Simulation summary

Crystal & Space group & Theory & Shortest Pd–Pd distance [angstrom] & Shortest Zr–Pd distance [angstrom] & Shortest Y–Pd distance [angstrom] \\
\hline
Y$_4$ZrPd$_{15}$ & P4/mmm, #123 & r²SCAN & 2.80 & 2.80 & 2.87 \\